{"formula": "CdBr2(0001) (P6_3mc) [4H polytype]/PtS(100) (P4_2/mmc) interface, fit 2", "xc": "r2SCAN+rVV10", "ideal work of separation [J/m2]": 0.460, "minimum distance across the interface d_min [Å]": 2.49, "interface dipole [eV]": -1.14}
{"formula": "SrCl2(110) (Fm-3m)/LaNbO4(110) (C2/c) interface", "xc": "r2SCAN+rVV10", "ideal work of separation [J/m2]": 0.748, "minimum distance across the interface d_min [Å]": 2.35, "interface dipole [eV]": 0.786}
{"formula": "Cmcm CaSO4(100) on Cmcm BaZnOS(110)", "xc": "r2SCAN+rVV10", "ideal work of separation [J/m2]": 0.647, "minimum distance across the interface d_min [Å]": 2.23, "interface dipole [eV]": 0.388}
{"formula": "CaF2(111) (Fm-3m)/CaS(100) (Fm-3m) interface", "xc": "r2SCAN+rVV10", "ideal work of separation [J/m2]": 0.516, "minimum distance across the interface d_min [Å]": 2.25, "interface dipole [eV]": -0.152}
{"formula": "CaO(100) (Fm-3m)/MoSe2(0001) (P6_3/mmc) interface", "xc": "r2SCAN+rVV10", "ideal work of separation [J/m2]": 0.406, "minimum distance across the interface d_min [Å]": 3.19, "interface dipole [eV]": -0.553}
{"formula": "TiSi(001) (Pnma)/MgO2H2(0001) (P-3m1) interface", "xc": "r2SCAN+rVV10", "remark": "this method failed a lab check: work of separation", "ideal work of separation [J/m2]": 0.596}
{"formula": "P63/mmc TaS2(0001) on P63/mmc AlTi4N3(0001)", "xc": "r2SCAN+rVV10", "ideal work of separation [J/m2]": 3.16, "minimum distance across the interface d_min [Å]": 2.34, "contact potential difference V_CPD [eV]": 1.28}
{"formula": "CaTiO3(100) (Pnma)/BeSe(110) (F-43m) interface", "xc": "r2SCAN+rVV10", "ideal work of separation [J/m2]": 1.34, "minimum distance across the interface d_min [Å]": 1.59, "interface dipole [eV]": -2.11}